Calculated properties

Within r2SCAN+D3(BJ)-ATM, Cu2HgGeS2Se2 (Fmm2) is found to have a volume of 21.2 Å³ per atom. Ti2TaC2N (P-3m1) was studied in MACE-MPA-0 (machine-learned potential), where its elastic constant C44 equals 192.0 GPa, its Poisson's ratio (Hill average) equals 0.242, its longitudinal speed of sound in a polycrystal equals 8.141 km/s, its transverse speed of sound in a polycrystal equals 4.751 km/s and its elastic Debye temperature equals 720.3 K. Within mBEEF, BeHg3Te2S2 (Amm2) (remark: doubtful: the cell and its end members may not have kept one structure) is found to have an energy of mixing from BeHg3Te4 and BeHg3S4 in the Amm2 structure of 54.07 meV/atom. Within r2SCAN+SOC, silver incorporated on the rhodium sublattice in Sc-Rh-In compound Sc3Rh2In3 (P-62m) (1 in 6) is found to have a density of states within about 0.4 eV of the Fermi level of 0.557 states/eV per atom. Within PET-MAD-S 1.6 (machine-learned potential), the Ta-Mo compound TaMo (C2/m) is found to have a volume of 16.8 Å³ per atom. Within r2SCAN, scandium incorporated on the tantalum sublattice (14-fold site) in zirconium tantalum germanide Zr2Ta3Ge4 (P2_1/c) (1 in 12) is found to have a substitution energy of -0.82 eV. ordered FrBr0.4I0.6 (C2/m) was studied in PET-MAD-S 1.6+D3(BJ) (machine-learned potential), where its formation energy equals -1.92 eV per atom. Ir substituting for Pd in Mg2PdO4 (Cmmm) (1 in 4) was studied in PBEsol, where its net spin moment of the cell equals 1 μB and its largest spin moment on one atom equals 0.522 μB. the Ti-Ta-Al compound TiTaAl4 (I-4m2) was studied in r2SCAN, where its lattice constant a equals 3.950 Å and its lattice constant c equals 24.29 Å. the lead cadmium tin telluride PbCdSn2Te4 (Pmmm) was studied in PET-OMat-S (machine-learned potential), where its volume equals 32.5 Å³ per atom. Carbon incorporated on the selenium sublattice (site 2 of 3) in wurtz-stannite Cu2CdSiSe4 (1 in 16) was studied in r2SCAN (remark: doubtful), where its net spin moment of the cell equals 0.023 μB. A (100) slab of Pt-Au compound Pt5Au4 (I4/mmm) (8.5 Å film) was studied in r2SCAN, where its surface energy equals 1.75 J/m². Within MACE-MPA-0 (machine-learned potential), Pt substituting for Cu in L10 AuCu (P4/mmm) (1 in 16) is found to have a substitution energy of 0.14 eV. Within SevenNet-0 (machine-learned potential), Ca2Pd2Cu (Fdd2) is found to have a formation energy of -0.57 eV per atom. the Hf-Ti-Zr-Ga compound HfTiZr4Ga4 (P4/m) was studied in HSE06, where its bulk modulus equals 121 GPa. Chlorine incorporated on the tellurium sublattice (next to 3 Be and 1 Zn) in beryllium mercury zinc telluride Be3HgZn2Te6 (P3m1) (1 in 18) was studied in HSE06 (remark: doubtful: it includes the strain energy of another functional's geometry), where its substitution energy equals 1.34 eV.